First-principles data

With r²SCAN, we obtain for a (10-11)-oriented surface of La-Ni-Cu compound LaNi3Cu2 (space group P6/mmm, no. 191) (treated as non-magnetic) a surface energy per unit area of 1.77 J/m². With r2SCANh, we obtain for Y8BiSc18N27 (yttrium bismuth scandium nitride) (space group P-3m1, no. 164) a cell volume per atom of 12.5 Å³ per atom. With r²SCAN, we obtain for AcH3 (actinium hydride) (space group Fm-3m, no. 225) (remark: or more) a minimum energy spacing between the highest and second-highest valence bands near the band edge of 3.00 eV and an energy separation to the next band at the valence band maximum of 3.00 eV. Calculations on Ba4HgSn11O16 (barium mercury tin oxide) (space group Pm, no. 6) with r2SCANh yield a formation energy per atom of -1.75 eV atom⁻¹. Calculations on a (001)-oriented surface of TlV3O8 (thallium vanadium oxide) (space group P21/m, no. 11) with r²SCAN yield a valence band maximum below the vacuum level of 6.81 eV. With DD-r2SCANH with spin-orbit coupling, we obtain for Sr2Nb2O7 (space group Cmc21) an excess of the smallest direct bandgap over the fundamental bandgap at the DD-r2SCANH level of 0.21 eV. With r2SCAN+U+rVV10, we obtain for In3CrO6 (indium chromium oxide) (space group R-3, no. 148) (remark: the magnetic order is undecided) a largest local moment of 2.47 μB, a μ0M of 0.00 T and a magnetic energy difference ΔE = E_other − EFM (lowest-energy other order) of -2 meV per magnetic atom. Calculations on RbAgZrTe3 (rubidium silver zirconium telluride) (space group P21/m, no. 11) with r²SCAN yield a total magnetic moment per atom of 0.00 Bohr magnetons per atom. With r²SCAN, we obtain for the Y-Pt-Al compound YPtAl (space group Pnma, no. 62) a cell volume per atom of 19.6 Å³ per atom. Calculations on AgZn2AlSe4 (silver zinc aluminum selenide) (space group I-42m, no. 121) with r²SCAN yield a formation energy per atom of -0.79 eV atom⁻¹. With r2SCAN+rVV10, we obtain for Ag2CdGeS4 (space group Pmn21, no. 31) a cell volume per atom of 22.6 Å³ per atom. Calculations on tetragonal YOF with r2SCAN+rVV10 yield a crystal density of 5.19 g/cm³, an energy relative to competing phases of 20 meV/atom and an energy of cohesion of 6.94 eV atom⁻¹. In the lab, YOF (rhombohedral, R-3m) shows a density of 5.23 g/cm³ (powder, X-ray density, X-ray diffraction). With r²SCAN, we obtain for LiSrPd2As2 (lithium strontium palladium arsenide) (space group P-3m1, no. 164) a total magnetic moment per atom of 0.00 Bohr magnetons per atom. Calculations on the neutral oxygen vacancy in alpha-MnMoO4-type CrVO4 with r2SCAN+U yield a change in total supercell magnetisation on introducing a vacancy of 2 μB. With r²SCAN, we obtain for a (11-1)-oriented surface of LaCoO3 (lanthanum cobalt oxide) (space group C2/c, no. 15) a surface energy per unit area of 1.19 J/m². Calculations on 6H-Ba4Ta2O9 (space group P63/m, no. 176) with SCAN yield a formation energy per atom of -3.24 eV atom⁻¹.